Computed values

## AlCu4Lu5 in P4/mmm
PBEsol results
lowest optical phonon at the zone centre (negative if imaginary): 41.77 cm⁻¹

## Al5Zn2Ti in C2/m
MACE-MPA-0 (machine-learned potential) results
remark: doubtful
lowest optical phonon at the zone centre (negative if imaginary): 91.01 cm⁻¹

## COTe in R3m, +2% uniaxial strain along [11-20], other dimensions held
r²SCAN+D3(BJ) results
remark: doubtful: the differences between the cells may be largely numerical noise or rounding
lowest optical phonon at the zone centre (negative if imaginary): 73.46 cm⁻¹

## Cd3SnSeTe3 in Amm2
PET-MAD-S 1.6 (machine-learned potential) results
lowest optical phonon at the zone centre (negative if imaginary): 18.86 cm⁻¹

## MgCl2, nanosheet
r²SCAN results
lowest optical phonon at the zone centre (negative if imaginary): 156.7 cm⁻¹

## Cu2Rh3 in R-3m
PBEsol results
lowest optical phonon at the zone centre (negative if imaginary): 84.96 cm⁻¹

## TlSrBa2O in P4/mmm
HSEsol results
lowest optical phonon at the zone centre (negative if imaginary): 49.89 cm⁻¹

## IrPtBa2Sb2 in P-6m2
MACE-MPA-0 (machine-learned potential) results
lowest optical phonon at the zone centre (negative if imaginary): 26.37 cm⁻¹